Simulation summary

When the reaction Si-O + HCl → Si-Cl + H-O of one molecule with one Si-O bond in densified non-crystalline SiO2 (transition state for attack on a representative 1.62 Å Si–O bond, attacked Si coordinated by 4 O, leaving O by 2 Si at 139° to that bond) is calculated with r2SCAN+rVV10 (remark: the glass is a bond-switching model; the attacked bond doesn't fully break), the ν_imag (rest of the glass frozen) is 515 cm⁻¹, the separation between the Si under attack and the departing O is 1.75 Å, the r(Si_attacked–Cl_molecule) is 2.53 Å, the d(Cl_molecule–H_transferred) is 1.69 Å and the r(leaving O···transferred H) is 1.14 Å. We ran r²SCAN on cleavage along a (100) plane doped with Sb at Si sites in Si (silicon) (space group Fd-3m, cubic) (Sb coverage 1.69 atoms nm⁻² or 1 per 4 primitive 1×1 cells, no net cell charge, cleavage through a 1.36 Å interlayer gap) and found that its rigid decohesion energy at an opening of 2.2 Å is 3.721 J m⁻² and its decohesion energy for complete rigid separation is 4.036 J m⁻². When a missing oxygen atom with 2 added hydrogen atoms near the Si(001)/HfSiO4 interface (0.4 Å into the amorphous HfSiO4 from interface 1, the upper (001) face of silicon against HfSiO4) is calculated with HSE (remark: one site in one model; its depth differs with its charge), the net spin moment, q = +2 is 0.00 Bohr magnetons. When the etch step (*N)2(*NH)SiH + HF(g) → (*N)2(*NH)SiF + H2(g) (HF replacing H) on β-Si3N4(0001) with 6.0 Si-H and 6.0 NH per nm² (lateral cell size: 1.50 nm²) is calculated with transition-state theory on HSE06-D3(BJ)//r2SCAN+rVV10 with a ωB97M-V cluster correction (remark: r2SCAN+rVV10 missed its lab check on barriers), the log₁₀ of the barrier-crossing rate (s⁻¹ per free site) from the gas phase at 25 °C and 1 Torr is -18.4, the log₁₀ of the barrier-crossing rate (s⁻¹ per free site) from the gas phase at 250 °C and 1 Torr is -9.4, the log₁₀ of the barrier-crossing rate (s⁻¹ per free site) from the gas phase at 600 °C and 1 Torr is -4.5, the log₁₀ of the surface reaction rate constant k (s⁻¹) from the adsorbed state at 25 °C is -15.5, the log₁₀ of the surface reaction rate constant k (s⁻¹) from the adsorbed state at 250 °C is -3.5 and the log₁₀ of the surface reaction rate constant k (s⁻¹) from the adsorbed state at 600 °C is 2.9. We ran r²SCAN on lateral Si diffusion within the coincidence-lattice interface of Al(111) on Ti-terminated TiN(111) (13:12 heterointerface supercell, azimuthal angle 16.1°, misfit strain of -1.7% and -1.7% accommodated in TiN) (remark: this method missed its lab check; an idealized interface; may depend on the cell's width) and found that its Si interstitial/interstitialcy migration energy, [-101] direction is 0.73 eV and its Si interstitial/interstitialcy migration energy, [1-21] direction is 0.73 eV. When gaseous TeMe(SMe) (name: (methanethiolato)(methyl)tellurium) is calculated with G0W0@ωB97X-D3(BJ)//ωB97X-D3(BJ) (remark: not checked against measurements), the vertical ionization energy from occupied level 8 (counted from the HOMO, degenerate levels as one) is 17.9 eV, the vertical ionization energy from occupied level 9 (counted from the HOMO, degenerate levels as one) is 20.9 eV, the vertical ionization energy from occupied level 10 (counted from the HOMO, degenerate levels as one) is 23.0 eV and the vertical ionization energy from occupied level 11 (counted from the HOMO, degenerate levels as one) is 24.3 eV. We ran r²SCAN on an O atom (bonded to 1 Ga and 2 Zn; 3.27 Å from the defect) at an O vacancy (charge 0; the missing O was bonded to 3 Ga; nearest metals Ga at 1.5 Å, Ga at 1.9 Å, Ga at 2.2 Å, Ga at 3.1 Å and Zn at 3.4 Å) in gallium zinc oxide (amorphous, 2 Ga per 1 Zn) (remark: not checked against measurements; a learned potential made the glass; includes a lasting rearrangement of the glass; with the core hole its sign may differ) and found that its initial-state ΔBE(O 1s) vs. the O mean in the defect-free film is -0.16 eV and its initial-state chemical shift of the O 1s XPS binding energy from the same atom's defect-free value is 0.23 eV. We ran ωB97X-D3(BJ) on gaseous MgCp(tBu)⁻ (doublet, anion of: (tert-butyl)(cyclopentadienyl)magnesium) (remark: the ion is at best metastable) and found that its stockholder (Hirshfeld) charge on Mg is 0.13 e, its Cp ligand charge (Hirshfeld) is -0.56 e, its Hirshfeld charge of the tBu ligand is -0.56 e, its integrated spin density on the Mg atom (Hirshfeld partitioning) is 0.65, its Hirshfeld α − β electron population of the cyclopentadienyl ligand is 0.17 and its Hirshfeld spin population of the tBu ligand is 0.19. When a C atom (bonded to 2 H and O, and to 2 Mo of the surface) of intact adsorbed HCHO on clean Mo(110) (coverage 0.89 × 10¹⁴ cm⁻²) is calculated with PBEsol ΔSCF on r2SCAN+rVV10 geometries, the C 1s core-level binding energy relative to EF (calibrated against one experimental peak) is 285.37 eV. We ran r2SCAN with HSE06 band edges on a Ni_Al center in ordered In0.5Al0.5P (space group P-4m2, tetragonal) (remark: less sure for a partly filled d or f shell; this method missed its lab check) and found that its trap level Et − Ev (1+/0) is 0.20 eV, its donor ionization energy (1+/0) is 2.06 eV, its acceptor ionization energy (0/1-) is 0.70 eV, its trap depth Ec − Et (0/1-) is 1.56 eV, its trap level Et − Ev (1-/2-) is 1.75 eV and its trap depth Ec − Et (1-/2-) is 0.52 eV. When S on C's site next to a vacancy of Si in 4H-SiC (space group P63mc) (4H polytype, charge +1, spin 3/2, on the hexagonal site of Si and the quasi-cubic site of C, about Cs symmetry, nucleus: C with 4 Si at 1.88 to 1.90 Å, 2.91 Å from the atom with the most spin, mean of 2 alike) is calculated with r2SCAN on HSE06 geometries (remark: a state with opposed spins is lower; the ground state is unsure), the net spin within the atom's Voronoi cell is 0.041 electrons. When a surface Ti atom (bonded to 5 O, and to N of the adsorbate; 0.7 Å below the adsorbate-free surface's top heavy atom; one of 2 alike) beside intact adsorbed SiMe2(NMe2)2 on bare anatase TiO2(101) (coverage 0.86 per nm²) is calculated with r2SCAN ΔSCF on r2SCAN+rVV10 geometries (remark: its lab check passed, but had no case like this; less sure for a transition metal in a compound), the ΔBE_initial(Ti 2p3/2) vs. substrate peak is -0.12 eV. We ran r2SCAN on HSE06 geometries on N_O–F_O in C-type yttria (defect charge -1, electron spin 1/2, point symmetry ~C1) (remark: this charge is never the stable one) and found that its summed spin population Σρ(F) is 0.09 electrons, its summed spin population Σρ(N) is 0.00 electrons, its summed spin population Σρ(O) is 0.35 electrons and its summed spin population Σρ(Y) is 0.56 electrons. When the transition state of the gas-phase protolysis Rh(EtCp)(CO)2 + HCOOH → Rh(HCOO)(CO)2 + EtCpH (singlet path; EtCpH: 1-ethylcyclopentadiene) is calculated with ωB97X-D3(BJ), the d(H–C) of the forming bond is 1.45 Å and the MBO of the forming H–C bond is 0.43. We ran HSE06 ΔSCF on r2SCAN+rVV10 geometries on an N atom (in C12H29N3Ta; bonded to C and Ta) of the adsorbed product of the step O-H* + Ta(NtBu)(NEt2)3 → O-Ta(NtBu)(NEt2)2* + HNEt2 on amorphous HfO2 with 6.7 OH per nm² (coverage 0.84 per nm²) (remark: its lab check passed, but had no case like this; one small patch, and a learned potential made the glass; the product may have lower forms) and found that its EB(N 1s) (adsorbate-free surface E_vac = 0, calibrated to one experimental line) is 400.93 eV. We ran PBE0-D3(BJ)//ωB97X-D3(BJ) on MoOF4 + Si2Cl6 → MoO(SiCl3)F3 + SiCl3F (silylation, gas phase) (remark: not checked against measurements) and found that its ΔH‡(298 K) relative to separated reactants on the singlet surface is 146.4 kJ mol⁻¹. We ran PBEsol on HSE06 geometries on Sc on Mg's site next to Sc on Mg's site in MgO (space group Fm-3m) (charge 0, spin 1, about D2h symmetry) and found that its summed spin population Σρ(Mg) is 0.17 electrons, its summed spin population Σρ(O) is 0.39 electrons and its summed spin population Σρ(Sc) is 1.44 electrons. We ran CCSD(T)//ωB97X-D3(BJ) on the gas-phase ion-pair formation e⁻ + ScEt3 → ScEt2⁺ (rearranged) + C2H5⁻ + e⁻ (remark: not checked against measurements) and found that its 0 K thermochemical limit for the reaction is 8.55 eV. We ran DD-r2SCAN on Cu on Zr's site in monoclinic ZrO2 (space group P21/c) (net spin 2 μB at charge +1 and 1 μB at charge 0) (remark: the same atoms are lower as another defect; the host also self-traps holes; such values missed their lab check) and found that its E_opt (vertical), hole photoionization to the valence band from charge +1 is 2.01 eV. When S on As's site next to a vacancy of Ga in zinc-blende GaAs (space group F-43m) (charge -1, spin 1/2, about Cs symmetry, nucleus: As with 4 Ga at 2.45 to 2.47 Å, 4.17 Å from the atom with the most spin, mean of 2 alike) is calculated with r2SCAN on HSE06 geometries (remark: rough, as it's sensitive to the k-mesh), the CQ(⁷⁵As) is 9.74 MHz. We ran a mean-field microkinetic model on rev-vdW-DF2 (worse than guessing on published processes) on thermal ALD of Mo5Si3 on Si-terminated Mo5Si3(110) using Mo(C6H6)2, SiCl4 and H2 in sequence (doses: 10 Pa for 2 s then 100 Pa for 10 s then 100 Pa for 10 s, with 5 s purges) (remark: this model missed its lab check; the model has no sink for the precursor's carbon, so any that stays limits growth; no growth of Mo5Si3; that may be false, as this functional puts deposition too far uphill; the lack of growth may be false, as a ligand can't leave in the model) and found that its net GPC (Mo, 100 °C) is 0.00 atoms/nm², its net GPC (Si, 100 °C) is 0.00 atoms/nm², its net GPC (Mo, 200 °C) is 0.00 atoms/nm², its net GPC (Si, 200 °C) is 0.00 atoms/nm², its net GPC (Mo, 300 °C) is 0.00 atoms/nm² and its net GPC (Si, 300 °C) is 0.0068 atoms/nm². When an O atom (bonded to 4 Zn; 2.96 Å from the defect) at an O vacancy holding one H (charge +1; as H on metal; the missing O was bonded to 1 Ga and 2 Zn; nearest metals Zn at 1.7 Å, Zn at 1.9 Å, Ga at 2.4 Å, Zn at 2.8 Å and Zn at 2.8 Å) in gallium zinc oxide (amorphous, 1 Ga per 5 Zn) is calculated with LAK on r2SCAN geometries (remark: such values missed their lab check; a learned potential made the glass), the nuclear quadrupole coupling constant C_Q of ¹⁷O is 2.28 MHz. When O_C–O_C in C (carbon) (space group Fd-3m, cubic) (charge -1, spin 1/2, about Cs symmetry, nucleus: C with 4 C at 1.53 to 1.55 Å, 2.33 Å from the atom with the most spin, mean of 2 alike) is calculated with DD-PBE0 on HSE06 geometries, the isotropic ¹³C hyperfine coupling constant is 41.0 MHz, the dipolar part of the ¹³C hyperfine interaction, (A∥ − A_iso)/2 is 3.83 MHz and the net spin within the atom's Voronoi cell is 0.034 electrons. We ran r²SCAN on NbSi2 (niobium disilicide) (space group P6_222, hexagonal) (C40-type, [0001] tensile loading, transverse and shear stresses relaxed) and found that its elastic modulus E in the small-strain limit is 424 GPa. When chemical (antisite) disorder in Cr3Si (trichromium silicide) (space group Pm-3n, cubic) (long-range order parameter S = 0.75 (S = 1 fully ordered, S = 0 fully random), ferromagnetic starting moments) is calculated with LDA on PBEsol geometries, the N(EF) is 0.80 states/(eV atom) and the total energy per atom referenced to the perfect lattice is 0.131 eV atom⁻¹. We ran HSE on Ru on Zn's site in wurtzite ZnO (space group P63mc) (charge 0, spin 2, about Cs symmetry, nucleus: Zn with 4 O at 1.96 to 1.98 Å, 3.13 Å from the atom with the most spin, mean of 2 alike) (remark: the isotropic part lacks core polarization) and found that its ⁶⁷Zn A-tensor principal value closest to zero is -0.61 MHz, its zinc-67 hyperfine interaction along the principal axis of intermediate coupling strength is -0.79 MHz and its ⁶⁷Zn A-tensor principal value (largest by magnitude) is -1.18 MHz. When a free-standing (10-10) film of 6 cation layers cut from wurtzite (P63mc) GaN (2×1 cell, bare) is calculated with LDA on r2SCAN+rVV10 geometries (remark: not checked against measurements), the surface energy (mean of both faces) is 1.92 J m⁻², the formation energy E_f with respect to bulk wurtzite (P63mc) is 329.2 meV per cation and the magnitude of the vacuum potential step across the slab is 0.00 eV. When an isolated 0.42 nm thick (01-12) slab of Pt2Al3 (space group P-3m1, trigonal) (6-layer slab) is calculated with r²SCAN, the relaxed d_1,2 (top layer = 1) is 0.194 Å, the relaxed d_2,3 (top layer = 1) is 0.275 Å and the relaxed d_3,4 (top layer = 1) is 1.407 Å. When adsorbed N2H4 on Rh(211) (cyclopentadienyl precoverage 1.7 nm⁻²) (periodic surface cell of 1.78 square nanometres) is calculated with rev-vdW-DF2 (remark: this method missed its lab check on clean surfaces; the search may have missed a lower arrangement of the layer), the adsorption energy E_ads (negative = bound) is -1.46 eV. When an O_S center in ordered GeSe0.25S0.75 (space group P-1, triclinic) (alloy with ordered site occupancy, 2i crystallographic site with 3 adjacent germanium atoms, 2.43 Å away on average) is calculated with r2SCAN+rVV10 with HSE06 band edges, the ZPL energy for hole capture by the -2 charge state is 1.37 eV. When C on O's site next to a vacancy of O in beta-Ga2O3 (space group C2/m) (charge -1, spin 1/2, on the O site with 3 Ga at a mean 1.91 Å and the O site with 4 Ga at a mean 2.01 Å, about Cs symmetry, nucleus: Ga with 3 O at 1.86 to 1.89 Å, with the most spin) is calculated with r2SCAN on HSE06 geometries (remark: this charge is never the stable one), the ⁶⁹Ga quadrupole coupling constant is -7.28 MHz and the net spin within the atom's Voronoi cell is 0.518 electrons. We ran HSE06 on r2SCAN geometries on a Zn atom (bonded to 4 O at 1.92 to 2.07 Å) in amorphous InGaZnO4 (cooled at 3 K/ps) (defect-free, quenched sample 6) (remark: such values missed their lab check; a learned potential made the glass) and found that its nuclear quadrupole coupling constant C_Q of ⁶⁷Zn is 22.1 MHz.